PBE+D3 run on ordered AlP0.25Sb0.75 [#25], -1% (001) biaxial strain finished: electron effective mass = 0.20 m_e
MS2 run on CoAg2Cu [#25] finished: density of states within about 0.2 eV of the Fermi level = 0.357 states/eV per atom, mean Fermi velocity = 6.154 10⁵ m/s, spin polarisation near the Fermi level = -23.77 %, largest spin moment on one atom = 2.015 μB
r²SCAN+D3(BJ) run on YSc2Ga2N5 [Imm2], +1.6% uniaxial strain along [001] finished: hole mass (harmonic mean over directions) = 0.468 m_e, energy relative to the unstrained cell = 2.751 meV/atom, uniaxial stress, positive in tension = 4.523 GPa
r2SCAN run on Ir2Ni6GeSi3 [Pm] (remark: doubtful: it includes the strain energy of another functional's geometry) finished: formation energy = -0.47 eV/atom